DFT results

bare rutile TiO2(110), ordered monolayer of the alcohol C10H5F17O (R-OH → RO* + H*, R = 1H,1H,2H,2H-perfluorodecyl, H* on a surface anion), 2.09 molecules per nm², 2 per cell | rev-vdW-DF2 (remark: this kind of calculation missed its lab check; sensitive to the slab's thickness; such changes were mostly too negative) | ΔΦ (vacuum level shift, no band bending) -0.74 eV
bare Al(111), ordered monolayer of the phosphonic acid C18H39O3P (R-PO(OH)2 → RPO3H* + ½ H2, R = octadecyl), 3.63 molecules per nm², 1 per cell | rev-vdW-DF2 (remark: this kind of calculation missed its lab check; such changes were mostly too negative; a thicker slab binds a little more weakly) | work function change upon coating -1.68 eV
bare rutile SnO2(110), ordered monolayer of the sulfonic acid C8H18O3S (R-SO3H → RSO3* + H*, R = octyl, H* on a surface anion), 4.66 molecules/nm², 2 per cell | optB88-vdW on rev-vdW-DF2 geometries (remark: this kind of calculation missed its lab check; sensitive to the slab's thickness; such changes were mostly too negative; not every molecule is bonded to the surface) | ΔΦ (vacuum level shift, no band bending) -0.77 eV
clean MgO(100), ordered monolayer of the sulfonic acid C10H5F17O3S (R-SO3H → RSO3* + H*, R = 1H,1H,2H,2H-perfluorodecyl, H* on a surface anion), 3.79 molecules/nm², 2 per cell | optB88-vdW on rev-vdW-DF2 geometries (remark: this kind of calculation missed its lab check; such changes were mostly too negative) | ΔΦ (vacuum level shift, no band bending) 2.45 eV
bare tetragonal SrTiO3(001), TiO2-ended, ordered monolayer of the sulfonic acid C12H26O3S (R-SO3H → RSO3* + H*, R = dodecyl, H* on a surface anion), 2.2 molecules per nm², 2 per cell | BEEF-vdW on rev-vdW-DF2 geometries (remark: this kind of calculation missed its lab check; such changes were mostly too negative) | ΔΦ (vacuum level shift, no band bending) 0.56 eV
bare Cu(100), ordered monolayer of the thiol C6H5F9S (R-SH → RS* + ½ H2, R = 1H,1H,2H,2H-perfluorohexyl), 2.25 molecules per nm², 1 per cell | r2SCAN+rVV10 on rev-vdW-DF2 geometries (remark: this kind of calculation missed its lab check; without the metal adatoms that real thiolates bind; such changes were mostly too negative) | work function change upon coating -0.67 eV
Al2O3(0001) (α phase, clean surface), ordered monolayer of the phosphonic acid C11H26NO3P (R-PO(OH)2 → RPO3H* + H*, R = 11-aminoundecyl, H* on a surface anion), 3.41 molecules/nm², 2 per cell | r2SCAN+rVV10 on rev-vdW-DF2 geometries (remark: this kind of calculation missed its lab check; such changes were mostly too negative; protons moved, so the layer isn't quite the equation's product; includes a rearrangement of the surface) | ΔΦ (vacuum level shift, no band bending) -0.43 eV
clean TiN(100), ordered monolayer of the amine C10H6F17N (R-NH2 → RNH2*, R = 1H,1H,2H,2H-perfluorodecyl), 3.74 molecules/nm², 2 per cell | rev-vdW-DF2 (remark: this kind of calculation missed its lab check; such changes were mostly too negative) | work function change upon coating -0.22 eV